Calculated properties

formula & case & method & remark & result \\
\hline
Si0.5Ge0.5(100)-(2×1), with one H on each dimer atom & reaction Si-H* + MoO2Cl2 → Si-MoO2Cl* + HCl (ligand exchange on a hydrogen-ended surface), 1.22 nm² cell & rev-vdW-DF2//r2SCAN+rVV10 & not checked against measurements; one random arrangement of the alloy & adsorption energy before reaction (negative if bound) -0.39 eV; reaction energy (from the separated reactants to the separated products) 0.58 eV; reaction energy (from the separated reactants to the adsorbed products, before desorption) 0.30 eV; desorption energy of the gaseous product 0.29 eV \\
Ge(100)-2×1 with the dangling bond of every dimer atom saturated by one H & etch step (*Ge)2(*GeH)GeH + HCl(g) → (*Ge)(*GeH)GeHCl + *GeH (HCl breaking the Ge-Ge back bond), 1.28 nm² cell & rev-vdW-DF2//r2SCAN+rVV10 & not checked against measurements & adsorption energy before reaction (negative if bound) -0.20 eV; reaction energy (from the separated reactants to the product) 0.16 eV \\
Si(100)-2×1 with the dangling bond of every dimer atom saturated by one H & etch step (*Si)2(*SiH)SiH + HCl(g) → (*Si)2SiHCl + *SiH2 (HCl breaking the Si-Si dimer bond; biaxially strained by +2%), 1.23 nm² cell & r2SCAN+rVV10 & not checked against measurements & adsorption energy before reaction (negative if bound) -0.14 eV; reaction energy (from the separated reactants to the product) -1.00 eV \\
bare AlN(10-10) & etch step *AlBr + HBr(g) → *AlBr-Br + H (on 1 N) (HBr splitting its H-Br bond; once the site has reacted with 1 HBr), 0.93 nm² cell & HSE06-D3(BJ)//r2SCAN+rVV10 & not checked against measurements & adsorption energy before reaction (negative if bound) -0.99 eV \\
α-cristobalite SiO2(101) with 4.9 single silanols per nm² & etch step (*O)SiF3 + HF(g) → *OH + SiF4(g) (HF breaking the last Si-O back bond; once the site has reacted with 2 HF), 1.63 nm² cell & ωB97M-V//r2SCAN+rVV10 & not checked against measurements & adsorption energy before reaction (negative if bound) -0.62 eV; reaction energy (from the separated reactants to the separated products) -0.06 eV; reaction energy (from the separated reactants to the separated products, at the best site found) -0.13 eV; reaction energy (from the separated reactants to the adsorbed products, before desorption) -0.37 eV; desorption energy of the gaseous product 0.31 eV \\
β-Si3N4(0001) with 6.0 Cl and 6.0 NH per nm² & etch step (*N)2(*NH)SiCl + HF(g) → (*N)2(*NH)SiF + HCl(g) (HF replacing Cl), 1.50 nm² cell & RPBE//r2SCAN+rVV10 & not checked against measurements & adsorption energy before reaction (negative if bound) 0.00 eV; reaction energy (from the separated reactants to the separated products) -0.74 eV; reaction energy (from the separated reactants to the adsorbed products, before desorption) -0.68 eV; desorption energy of the gaseous product -0.06 eV \\
bare zinc-blende ZnS(110) & etch step HBr(g) → Br (on 1 Zn) + H (on 1 S) (HBr splitting its H-Br bond, starting over Zn and S), 1.22 nm² cell & r2SCAN+rVV10 & not checked against measurements & adsorption energy before reaction (negative if bound) -0.43 eV; reaction energy (from the separated reactants to the product) -0.67 eV \\
H-covered (11-20) surface of 4H-SiC & reaction SiCl2(g) + H* → SiHCl2* (insertion in a surface bond) at a surface Si atom, 1.07 nm² cell & HSE06-D3(BJ)//r2SCAN+rVV10 & not checked against measurements & adsorption energy before reaction (negative if bound) -0.76 eV; reaction energy (from the separated reactants to the product) -1.83 eV \\